First-principles data

| crystal | symmetry | theory | result |
|---|---|---|---|
| cubic MgCdGe | F-43m | RPA@r²SCAN | mixing enthalpy with respect to Fm-3m Mg2Ge and Fm-3m Cd2Ge -11.78 meV/atom |
| monoclinic LaTaO4 | C2/c | DFT (r2SCAN) | modulus of rigidity (Hill average) 61.27 GPa; Hill-averaged Young's modulus 160.2 GPa; Poisson's ratio (Hill) 0.308; polycrystalline longitudinal sound velocity 5.356 km s⁻¹; transverse elastic wave velocity in the polycrystal 2.823 km s⁻¹; ΘD (elastic) 391.6 K |